First-principles data

r2SCAN+rVV10 gives a single Co adatom on Mo(110) (remark: functionals disagree on its spin) a d_min(adatom–Mo) at the saddle point of the lowest-energy hopping path of 2.40 Å, a vertical distance above the clean surface's outermost atom at the saddle of the minimum-barrier hop of 1.92 Å, a Bader charge at the transition state for the most favourable hop of -0.16 e and an absolute Hirshfeld spin moment of the adatom at the saddle point of the easiest hop of 2.02 Bohr magnetons.
harmonic transition-state theory on rev-vdW-DF2 predicts that the reaction SiFN(CH3)2* → N(CH3)2* + SiF* on Si-terminated tetragonal MoSi2(112) (remark: this method missed its lab check on barriers; the surface itself rearranges) has a log10 of the rate constant of the forward reaction in s⁻¹ at 200 °C of 12.0, a log10 of the rate constant of the forward reaction in s⁻¹ at 300 °C of 12.2, a log10 of the rate constant of the forward reaction in s⁻¹ at 400 °C of 12.4 and a base-10 logarithm of the per-site reverse rate constant in s⁻¹ at 300 °C and unit coverages of 11.7.
PBEsol on rescaled r2SCAN geometries predicts that a free-standing (111) slab, 0.54 nm thick, of RhSi (P213) (8 atomic layers thick, inequivalent surfaces, Rh termination on top, cleaved 0.81 Å above the next Si plane, current in the [1-21] direction at 300 K) (remark: not checked against measurements) has a ballistic electrical conductance per unit transverse length of 2.67 G₀/nm, a ballistic conductance per unit area of 0.383 ×10¹⁵ S/m², a ballistic conductance per unit area relative to bulk of 3.77 and a CRTA conductivity divided by the bulk value at identical τ of 2.43.
RPBE + transition-state theory with a kT/h prefactor gives a •Si≡Si_2O centre near the interface of Si(001)/SiO2/La:HfO2 (0.5 Å into the Si from interface 1, the upper (001) face of Si against SiO2, total charge 0, reaction: Si• + H2 → Si-H + H) (remark: one path at one site in one model; the released atom ends up bonded, not free; may include a change elsewhere in the stack; the same calculation in HSE06 missed its lab check) a log₁₀ of the forward reaction rate (s⁻¹) including zero-point energy at 125 °C of 1.3 and a log₁₀ of the forward reaction rate (s⁻¹) including zero-point energy at 400 °C of 6.3.
B3LYP-D4/C-PCM with 12 explicit outer waters gives aqueous [VOCl(OH)(H2O)3]⁺ (octahedral, singlet) an av. V–Cl bond distance of 2.370 Å, a mean distance from vanadium to its oxo oxygen atoms of 1.570 Å, an average V–O(hydroxide) bond length of 1.743 Å, a V–water bond distance (avg.) of 2.117 Å, a nHB donated to outer-shell waters of 6 and a number of H-bonds accepted from outer-shell waters of 3.
RPBE//rev-vdW-DF2 gives Rh(CH3C(O)CHC(CH2)O)(acac) adsorbed on Rh(211) (acac: acetylacetonate) (remark: the same calculation in rev-vdW-DF2 missed its lab check) an E_form using solid Rh and CH4, H2O and H2 gases as references of 12.90 eV.
r2SCAN+rVV10 predicts that the reaction P-O + H2O → P-OH + H-O of one molecule with one P-O bond in B- and P-doped silica glass with B:P:Si = 3:2:14 (simulated as Si28B6P4O75) (minimum over the sampled bonds of this type) (remark: barely checked against measurements; the glass is a bond-switching model; probably about 0.2 eV too low, to judge by coupled cluster on molecules; a higher saddle may lie on the way; the H passes by way of another atom) has a transition-state energy relative to the gas-phase molecule and pristine glass of 0.67 eV.
HSE06-D3(BJ)//r2SCAN+rVV10 gives the reaction Cl* + H* → HCl(g) (recombinative desorption; both atoms leave one Ge atom) with both atoms from the first of two neighbouring top atoms that aren't dimerised (GeH-Cl and GeH-H) on otherwise H-covered Si(001)-2×1 (2.36 nm² cell) (remark: r2SCAN+rVV10 missed its lab check on barriers) a forward activation energy of 1.99 eV and a barrier for the back reaction of the adsorbed products of 0.77 eV.